formula, system, method, remark, interlayer spacing between the last cation layer of the film and the first electrode layer [Å], intralayer buckling of the electrode's 1st layer [Å], electrode Bader charge (half nearest the interface) [e/nm²], average Bader charge of the film's outermost O atoms [e], greatest out-of-plane protrusion of the film's O atoms past its interfacial cation layer [Å]
a shorted capacitor of polar (Pca21) Hf0.5Zr0.5O2 (001) between Ti-ended TiN(111) electrodes, "8 cation planes thick, ordered alloy, rock-salt TiN strained to fit the film, single domain, polarization counted from cubic fluorite, with Si in place of all the outermost cations at its top interface, polarized toward the top interface, at the interface that the polarization points toward", r²SCAN+rVV10, not checked against measurements; an interface reacted; the film reconstructed here, 2.26, 0.25, 8.89, -1.45, 1.23